We ran transition-state theory on optB88-vdW//r²SCAN+rVV10 on the reaction [CHO2]* + Mo(CO)6 → [CHO2]Mo(CO)5* + CO at a full inhibitor layer of HCOOH (bound by HCOOH + OH* → CHO2* + H2O; 4.1 per nm²) on a-SiO2 slab with 4.1 surface OH per nm² (1.45 nm² supercell, gas pressure 10 Pa) (remark: not checked against measurements; from a constrained structure, not a true saddle; one patch of a glass that a learned potential made; the slab has a lower form; with estimated vibrations) and found that its log10(r_net / s⁻¹) per site at 150 °C, competing reactions neglected is -8.4, its log10(r_net / s⁻¹) per site at 250 °C, competing reactions neglected is -6.7 and its log10(r_net / s⁻¹) per site at 350 °C, competing reactions neglected is -5.6.
We ran transition-state theory on rev-vdW-DF2//r²SCAN+rVV10 on the reaction [C5H9O2]* + HfCl4 → Cl* + [C5H9O2]HfCl3* at a full inhibitor layer of pivalic acid (bound by tBuCOOH → C5H9O2* + ½ H2; 3.8 per nm²), less one molecule per cell, on bare Ru(0001) slab (1.57 nm² supercell, gas pressure 10 Pa) (remark: not checked against measurements; an upper limit; other bonds change too; with estimated vibrations) and found that its log10(r_net / s⁻¹) per site at 150 °C, competing reactions neglected is 4.2, its log10(r_net / s⁻¹) per site at 250 °C, competing reactions neglected is 4.1 and its log10(r_net / s⁻¹) per site at 350 °C, competing reactions neglected is 4.0.
We ran transition-state theory on optB88-vdW//r²SCAN+rVV10 on the reaction AlMe3 → AlMe2* + Me* (AlMe3 = trimethylaluminium) on bare W(110) (1.13 nm² cell, gas at 10 Pa) (remark: r2SCAN+rVV10 missed its lab check on sticking probabilities; an upper limit; no saddle was found; other bonds change too) and found that its log10(r_net / s⁻¹) per site at 150 °C, competing reactions neglected is 4.5, its log10(r_net / s⁻¹) per site at 250 °C, competing reactions neglected is 4.4, its log10(r_net / s⁻¹) per site at 350 °C, competing reactions neglected is 4.4 and its log10(r_net / s⁻¹) per site at 450 °C, competing reactions neglected is 2.7.
We ran transition-state theory on optB88-vdW//r²SCAN+rVV10 on the reaction BuCCH → C6H9* + H* (by C-H scission; BuCCH = 1-hexyne) on bare Cu(111) slab (0.88 nm² supercell, gas pressure 10 Pa) (remark: r2SCAN+rVV10 missed its lab check on sticking probabilities; assumes that the H is carried off) and found that its log10(r_net / s⁻¹) per site at 150 °C, competing reactions neglected is -3.4, its log10(r_net / s⁻¹) per site at 250 °C, competing reactions neglected is -0.7, its log10(r_net / s⁻¹) per site at 350 °C, competing reactions neglected is -0.6 and its log10(r_net / s⁻¹) per site at 450 °C, competing reactions neglected is -0.5.
When the reaction O-[C5H13O2Si]* + MoO2Cl2 → O-MoOCl2(O[C5H13O2Si])* at a full inhibitor layer of trimethoxy(propyl)silane (bound by Si(nPr)(OMe)3 + H* → SiC5H13O2* + CH4O; 2.5 per nm²) on a-HfO2 slab with 6.7 surface OH per nm² (1.19 nm² supercell, gas pressure 10 Pa) is calculated with transition-state theory on r²SCAN+rVV10 (remark: not checked against measurements; an unconfirmed saddle; one patch of a glass that a learned potential made; the product can fall back, so it assumes a further step that takes 1 s; with estimated vibrations), the log10(r_net / s⁻¹) per site at 250 °C, competing reactions neglected is -10.8, the log10(r_net / s⁻¹) per site at 400 °C, competing reactions neglected is -11.5 and the log10(r_net / s⁻¹) per site at 550 °C, competing reactions neglected is -11.9.
We ran transition-state theory on ωB97M-V//r²SCAN+rVV10 on the reaction Ge-H* + BCl3 → Ge-BCl2* + HCl on Ge(100)-(2×1) with H-Ge-Ge-H surface dimers (one H per dimer atom) (1.28 nm² supercell, gas pressure 10 Pa) (remark: r2SCAN+rVV10 missed its lab check on sticking probabilities; with estimated vibrations) and found that its log10(r_net / s⁻¹) per site at 150 °C, competing reactions neglected is -15.7, its log10(r_net / s⁻¹) per site at 250 °C, competing reactions neglected is -12.6, its log10(r_net / s⁻¹) per site at 350 °C, competing reactions neglected is -10.5 and its log10(r_net / s⁻¹) per site at 450 °C, competing reactions neglected is -9.0.
When the reaction NH2* + CF3COOH → O2CCF3* + NH3 on a-Si3N4 slab terminated by NH2 (4.3 nm⁻²) and NH (4.3 nm⁻²) (1.16 nm² supercell, gas pressure 10 Pa) is calculated with transition-state theory on ωB97M-V//r²SCAN+rVV10 (remark: r2SCAN+rVV10 missed its lab check on sticking probabilities; its edge-sharing tetrahedra may be unusually reactive; one patch of a glass that a learned potential made; the slab has a lower form), the log10(r_net / s⁻¹) per site at 150 °C, competing reactions neglected is 2.9, the log10(r_net / s⁻¹) per site at 250 °C, competing reactions neglected is 2.2, the log10(r_net / s⁻¹) per site at 350 °C, competing reactions neglected is 1.7 and the log10(r_net / s⁻¹) per site at 450 °C, competing reactions neglected is 1.4.
We ran transition-state theory on r²SCAN+rVV10 on the reaction [C4H9S]* + Mo(NtBu)2(NMe2)2 → NMe2* + [C4H9S]Mo(NtBu)2(NMe2) (Mo(NtBu)2(NMe2)2 = bis(tert-butylimido)bis(dimethylamido)molybdenum) at a full inhibitor layer of butanethiol (bound by BuSH → C4H9S* + ½ H2; 5.6 per nm²) on pristine TiN(100) (1.78 nm² supercell, gas pressure 10 Pa) (remark: not checked against measurements; from a constrained structure, not a true saddle; the final products' energy is unknown; the reference layer relaxed to a lower form; with estimated vibrations) and found that its log10(r_net / s⁻¹) per site at 150 °C, competing reactions neglected is -98.3, its log10(r_net / s⁻¹) per site at 250 °C, competing reactions neglected is -80.9 and its log10(r_net / s⁻¹) per site at 350 °C, competing reactions neglected is -69.1.
When the reaction HfCl4 → HfCl3* + Cl* at a full inhibitor layer of aniline (bound by aniline + OH* → C6H6N* + H2O; 4.3 per nm²), less one molecule per cell, on a-InGaZnO4 slab with 6.9 surface OH per nm² (1.16 nm² supercell, gas pressure 10 Pa) is calculated with transition-state theory on r²SCAN+rVV10 (remark: not checked against measurements; from a constrained structure, not a true saddle; one patch of a glass that a learned potential made; the product can fall back, so it assumes a further step that takes 1 s; the slab has a lower form; with estimated vibrations), the log10(r_net / s⁻¹) per site at 150 °C, competing reactions neglected is -1.9, the log10(r_net / s⁻¹) per site at 250 °C, competing reactions neglected is -3.9 and the log10(r_net / s⁻¹) per site at 350 °C, competing reactions neglected is -5.5.
When the reaction C3H9Si* + H2 → C3H10Si + H* at a full inhibitor layer of chlorotrimethylsilane (bound by SiMe3Cl → SiC3H9* + Cl*; 2.0 per nm²) on bare Mo(110) slab (1.54 nm² supercell, gas pressure 10 Pa) is calculated with transition-state theory on r²SCAN+rVV10 (remark: this method missed its lab check on layers' densities and losses; a barrierless path may exist; the adsorbed product is no minimum; the products lie above the transition state; the saddle covers only an earlier part of the step), the log10(r_net / s⁻¹) per site at 150 °C, competing reactions neglected is -5.4, the log10(r_net / s⁻¹) per site at 250 °C, competing reactions neglected is -0.8, the log10(r_net / s⁻¹) per site at 350 °C, competing reactions neglected is 1.8 and the log10(r_net / s⁻¹) per site at 450 °C, competing reactions neglected is 2.1.
When the reaction C2H3O2* + H2O → AcOH + OH* at a full inhibitor layer of acetic acid (bound by AcOH + OH* → C2H3O2* + H2O; 5.6 per nm²) on Cu2O(100) with 5.6 bridging OH per 100 Å² (model for the native oxide on copper) (1.43 nm² supercell, gas pressure 10 Pa) is calculated with transition-state theory on r²SCAN+rVV10 (remark: this method missed its lab check on layers' densities and losses; the reference surface relaxed to a lower form; the top comes before the co-reactant splits), the log10(r_net / s⁻¹) per site at 150 °C, competing reactions neglected is -4.2, the log10(r_net / s⁻¹) per site at 250 °C, competing reactions neglected is -3.4, the log10(r_net / s⁻¹) per site at 350 °C, competing reactions neglected is -2.8 and the log10(r_net / s⁻¹) per site at 450 °C, competing reactions neglected is -2.3.
We ran transition-state theory on r²SCAN+rVV10 on the reaction [C2H5O]* + Hf(NMe2)4 → NMe2* + [C2H5O]Hf(NMe2)3 (Hf(NMe2)4 = tetrakis(dimethylamido)hafnium) at a full inhibitor layer of ethanol (bound by EtOH + OH* → C2H5O* + H2O; 5.4 per nm²) on amorphous Al2O3 with 7.2 OH per nm² (1.11 nm² cell, gas at 10 Pa) (remark: not checked against measurements; from a constrained structure, not a true saddle; in the adsorbed product the ligand only bridges to the surface; one patch of a glass that a learned potential made; the products lie above the transition state; the separated products may be too high; the slab has a lower form; with estimated vibrations) and found that its log10(r_net / s⁻¹) per site at 150 °C, competing reactions neglected is -9.8, its log10(r_net / s⁻¹) per site at 250 °C, competing reactions neglected is -8.9 and its log10(r_net / s⁻¹) per site at 350 °C, competing reactions neglected is -8.3.